Computed values

At the LAK on r2SCAN geometries level, an O atom (bonded to 1 In, 1 Ga and 1 Zn; 3.57 Å from the defect) at an O vacancy (charge 0; the missing O was bonded to 1 In and 2 Zn; nearest metals In at 1.7 Å, Zn at 1.7 Å, Zn at 2.9 Å, Ga at 3.1 Å and Ga at 3.3 Å) in underdense amorphous InGaZnO4 of density 5.24 g/cm³ (remark: such values missed their lab check; a learned potential made the glass) shows a quadrupole coupling C_Q of ¹⁷O of 2.96 MHz.